Computed values

compound	system	theory	remark	result
dissociation of adsorbed PF2O into adsorbed PF2 and O on Mo(110)	-	r2SCAN+rVV10//rev-vdW-DF2	not checked against measurements	reaction energy relative to isolated adsorbed species, without coadsorbate interactions -0.84 eV
reaction CHCCHCHC* → CCHCHC* + CH* on Mo/Si-terminated tetragonal MoSi2(110)	-	optB88-vdW//rev-vdW-DF2	not checked against measurements	reaction energy relative to isolated adsorbed species, without coadsorbate interactions -0.67 eV
dissociation of adsorbed CH3CH2OH into adsorbed CH2CH2OH and H on Ni(111)	-	RPBE//rev-vdW-DF2	not checked against measurements	reaction energy relative to isolated adsorbed species, without coadsorbate interactions 0.47 eV
C6H6* + O* → cyclo[CCHCHCHCHCH]* + OH* on the W(110) surface	-	r2SCAN+rVV10//rev-vdW-DF2	not checked against measurements	reaction energy relative to isolated adsorbed species, without coadsorbate interactions 1.31 eV
hydroxylated MgO(111) bearing 13.1 bridging OH groups per nm²	reaction OH* + CF3COOH → O2CCF3* + H2O (surface group's replacement), 0.91 nm² cell	ωB97M-V//r2SCAN+rVV10	not checked against measurements	net reaction energy including product desorption, from separated reactants to separated products -0.84 eV; E_rxn with the gaseous product still adsorbed, relative to the separated reactants -1.31 eV; E_des (product) 0.48 eV
dissociation of adsorbed BI2 into adsorbed BI and I on Cu(111)	-	RPBE//rev-vdW-DF2	not checked against measurements	reaction energy relative to isolated adsorbed species, without coadsorbate interactions -0.72 eV
ring cleavage of surface-bound cyclo[CCCHCHCH] to give the open-chain species CCHCHCHC* on Rh(211)	-	RPBE//rev-vdW-DF2	not checked against measurements	reaction energy relative to isolated adsorbed species, without coadsorbate interactions -1.07 eV
otherwise adsorbate-free Si(001)-(2×1) capped by one monolayer of Ge	reaction GeH3* → GeH2* + H* (decomposition of an adsorbed fragment; the group's H moves to a surface Ge atom that is three or more bonds from its site, and its Ge atom bonds to a surface Ge atom that is two bonds from its site) at the two atoms of one dimer (Ge-GeH3 and Ge-H), 2.36 nm² cell	RPBE//r2SCAN+rVV10	not checked against measurements; a state with two lone dangling bonds may have a lower, spin-polarized form	reaction energy 0.38 eV